Formula  Symmetry  Functional  Result
RbK2CeCl6  P21/c, No. 14  r2SCAN+U  Rb 4p electron count per atom (filled states) 6.0; occupied Rb 4p band center relative to the valence band maximum -10.42 eV; K 3p electron count per atom (filled states) 6.0; occupied K 3p band center relative to the valence band maximum -13.36 eV; Ce 5d electron count per atom (filled states) 1.6; Ce 4f electron count per atom (filled states) 1.2
HoBi2O4I  P4/mmm, No. 123  DFT (r2SCAN)  O 2p electron count per atom (filled states) 5.0; occupied O 2p band center relative to the valence band maximum -2.79 eV; I 5p electron count per atom (filled states) 5.5; occupied I 5p band center relative to the valence band maximum -1.53 eV
Ru4PdAl5  P4/mmm, No. 123  DFT (r2SCAN)  Ru 4d electron count per atom (filled states) 7.6; EF-referenced center of mass of the occupied Ru 4d partial DOS -2.15 eV; Pd 4d electron count per atom (filled states) 9.3; EF-referenced center of mass of the occupied Pd 4d partial DOS -3.91 eV; Al 3p electron count per atom (filled states) 2.0; EF-referenced center of mass of the occupied Al 3p partial DOS -3.84 eV
Sr3Cr2NbO9  P-3m1, No. 164  r2SCAN+U  Cr 3d electron count per atom (filled states) 4.0; occupied Cr 3d band center relative to the valence band maximum -2.96 eV; Nb 4d electron count per atom (filled states) 2.6; occupied Nb 4d band center relative to the valence band maximum -4.75 eV; O 2p electron count per atom (filled states) 5.1; occupied O 2p band center relative to the valence band maximum -3.16 eV
Ba6RhAg2Au  P21/c, No. 14  DFT (r2SCAN)  Ba 5p electron count per atom (filled states) 6.0; EF-referenced center of mass of the occupied Ba 5p partial DOS -14.26 eV; Rh 4d electron count per atom (filled states) 9.1; EF-referenced center of mass of the occupied Rh 4d partial DOS -1.88 eV; Ag 4d electron count per atom (filled states) 9.9; EF-referenced center of mass of the occupied Ag 4d partial DOS -4.78 eV
LaAgIn3  C2/m, No. 12  DFT (r2SCAN)  La 5d electron count per atom (filled states) 2.3; EF-referenced center of mass of the occupied La 5d partial DOS -1.99 eV; La 4f electron count per atom (filled states) 0.1; EF-referenced center of mass of the occupied La 4f partial DOS -1.37 eV; Ag 4d electron count per atom (filled states) 9.8; EF-referenced center of mass of the occupied Ag 4d partial DOS -5.06 eV
Co(C4H6N8)(N3)2  P-1, No. 2  r2SCAN+rVV10  H 1s electron count per atom (filled states) 0.6; occupied H 1s band center relative to the valence band maximum -7.43 eV
Ba2Fe(BO3)2  P-1, No. 2  r2SCAN+U  O 2p electron count per atom (filled states) 5.1; occupied O 2p band center relative to the valence band maximum -3.86 eV
C30H28Co2N6O10  P-1, No. 2  r2SCAN+rVV10  N 2p electron count per atom (filled states) 3.6; occupied N 2p band center relative to the valence band maximum -6.09 eV; H 1s electron count per atom (filled states) 0.6; occupied H 1s band center relative to the valence band maximum -7.23 eV; Co 3d electron count per atom (filled states) 7.2; occupied Co 3d band center relative to the valence band maximum -1.73 eV
SrCuBiSb  P4/nmm  r2SCAN+rVV10  Sb 5s electron count per atom (filled states) 1.7; EF-referenced center of mass of the occupied Sb 5s partial DOS -9.45 eV; Sb 5p electron count per atom (filled states) 4.3; EF-referenced center of mass of the occupied Sb 5p partial DOS -2.63 eV
MoCr  Pm-3m, No. 221  DFT (r2SCAN)  Mo 4d electron count per atom (filled states) 5.2; EF-referenced center of mass of the occupied Mo 4d partial DOS -2.98 eV; Cr 3d electron count per atom (filled states) 5.1; EF-referenced center of mass of the occupied Cr 3d partial DOS -2.32 eV
Rb3Ag2FeCl9  P-3m1, No. 164  r2SCAN+U+rVV10  Rb 4p electron count per atom (filled states) 6.0; EF-referenced center of mass of the occupied Rb 4p partial DOS -9.90 eV; Ag 4d electron count per atom (filled states) 9.7; EF-referenced center of mass of the occupied Ag 4d partial DOS -3.21 eV; Fe 3d electron count per atom (filled states) 5.8; EF-referenced center of mass of the occupied Fe 3d partial DOS -6.79 eV
VBe12  I4/mmm  DFT (r2SCAN)  V 3d electron count per atom (filled states) 3.8; EF-referenced center of mass of the occupied V 3d partial DOS -1.69 eV
La3AuZn2  P4/mmm, No. 123  DFT (r2SCAN)  La 5d electron count per atom (filled states) 2.5; EF-referenced center of mass of the occupied La 5d partial DOS -1.78 eV; La 4f electron count per atom (filled states) 0.2; EF-referenced center of mass of the occupied La 4f partial DOS -1.30 eV; Au 5d electron count per atom (filled states) 9.6; EF-referenced center of mass of the occupied Au 5d partial DOS -4.92 eV
Ca8Mg2Sn  Immm, No. 71  DFT (r2SCAN)  Sn 5s electron count per atom (filled states) 1.8; EF-referenced center of mass of the occupied Sn 5s partial DOS -7.17 eV; Sn 5p electron count per atom (filled states) 4.5; EF-referenced center of mass of the occupied Sn 5p partial DOS -1.78 eV
YScSb  P4/nmm  DFT (r2SCAN)  Sb 5p electron count per atom (filled states) 3.9; EF-referenced center of mass of the occupied Sb 5p partial DOS -3.24 eV
Ti2Cr4Al3C3  C2/c, No. 15  DFT (r2SCAN)  C 2p electron count per atom (filled states) 3.2; EF-referenced center of mass of the occupied C 2p partial DOS -4.55 eV
Hf11Ni4Zn9  Cmmm, No. 65  DFT (r2SCAN)  Hf 5d electron count per atom (filled states) 3.4; EF-referenced center of mass of the occupied Hf 5d partial DOS -2.24 eV; Ni 3d electron count per atom (filled states) 8.8; EF-referenced center of mass of the occupied Ni 3d partial DOS -2.83 eV; Zn 3d electron count per atom (filled states) 9.9; EF-referenced center of mass of the occupied Zn 3d partial DOS -7.31 eV
Y3Zn3Si2  Cmcm, No. 63  DFT (r2SCAN)  Y 4d electron count per atom (filled states) 2.3; EF-referenced center of mass of the occupied Y 4d partial DOS -2.00 eV; Zn 3d electron count per atom (filled states) 9.9; EF-referenced center of mass of the occupied Zn 3d partial DOS -7.45 eV; Si 3p electron count per atom (filled states) 3.6; EF-referenced center of mass of the occupied Si 3p partial DOS -2.66 eV
LaYIn3  Cmcm, No. 63  DFT (r2SCAN)  La 5d electron count per atom (filled states) 2.2; EF-referenced center of mass of the occupied La 5d partial DOS -1.83 eV; La 4f electron count per atom (filled states) 0.1; EF-referenced center of mass of the occupied La 4f partial DOS -1.38 eV; Y 4d electron count per atom (filled states) 2.0; EF-referenced center of mass of the occupied Y 4d partial DOS -1.61 eV
Ti6TaAl5  Cmmm, No. 65  DFT (r2SCAN)  Ti 3d electron count per atom (filled states) 3.0; EF-referenced center of mass of the occupied Ti 3d partial DOS -1.72 eV; Ta 5d electron count per atom (filled states) 4.2; EF-referenced center of mass of the occupied Ta 5d partial DOS -1.73 eV; Al 3p electron count per atom (filled states) 2.4; EF-referenced center of mass of the occupied Al 3p partial DOS -3.01 eV
TlSmMo2O8  Pbcn  DFT (r2SCAN)  Mo 4d electron count per atom (filled states) 3.4; occupied Mo 4d band center relative to the valence band maximum -4.04 eV; O 2p electron count per atom (filled states) 4.7; occupied O 2p band center relative to the valence band maximum -2.32 eV
KUNb6Cl18  R3, No. 146  r2SCAN+U  K 3p electron count per atom (filled states) 6.0; occupied K 3p band center relative to the valence band maximum -14.70 eV; U 6d electron count per atom (filled states) 1.6; U 5f electron count per atom (filled states) 3.2; occupied U 5f band center relative to the valence band maximum -0.07 eV; Nb 4d electron count per atom (filled states) 3.7
Y2ZrRh3  P-3m1, No. 164  DFT (r2SCAN)  Y 4d electron count per atom (filled states) 2.0; EF-referenced center of mass of the occupied Y 4d partial DOS -2.80 eV; Zr 4d electron count per atom (filled states) 2.8; EF-referenced center of mass of the occupied Zr 4d partial DOS -2.79 eV; Rh 4d electron count per atom (filled states) 8.4; EF-referenced center of mass of the occupied Rh 4d partial DOS -2.76 eV